Hf0.5Zr0.5O2 with the monoclinic P21/c structure, Mn acceptors on 3.12% of the cation sublattice, O-site vacancies (1.56%) providing charge compensation, zero external stress, random alloy modelled by one Zr16Hf15MnO63 SQS | r2SCAN+rVV10 | average Bader charge of Mn: 1.51 e | average Bader charge of Hf: 2.72 e | average Bader charge of Zr: 2.68 e | average Bader charge of O: -1.35 e